DFT results

With r2SCAN+rVV10, we obtain for TaAsPCl13 (Cmc21) a minimum phosphorus–chlorine bond distance d_min of 1.95 angstrom, a minimum arsenic–chlorine bond distance d_min of 2.19 angstrom and a minimum tantalum–chlorine bond distance d_min of 2.34 angstrom. Calculations on C₁₅H₁₅MnN₅O₄ (P1̄) with r2SCAN+rVV10 yield a minimum nitrogen–hydrogen bond distance d_min of 1.04 angstrom, a minimum carbon–hydrogen bond distance d_min of 1.08 angstrom, a minimum carbon–oxygen bond distance d_min of 1.24 angstrom, a minimum carbon–nitrogen bond distance d_min of 1.34 angstrom, a N–N nearest-neighbor distance of 1.34 angstrom and a minimum manganese–oxygen bond distance d_min of 2.11 angstrom. Calculations on K₂PtI₂Br₄ (I4/mmm) with r2SCAN+rVV10 yield a minimum platinum–bromine bond distance d_min of 2.48 angstrom, a minimum platinum–iodine bond distance d_min of 2.67 angstrom and a minimum potassium–iodine bond distance d_min of 3.70 angstrom. Calculations on the cesium radium americium oxide Cs₂RaAm₂O₇ (I4/mmm) with r²SCAN yield a minimum americium–oxygen bond distance d_min of 1.96 angstrom, a minimum radium–oxygen bond distance d_min of 2.99 angstrom and a minimum cesium–oxygen bond distance d_min of 3.12 angstrom.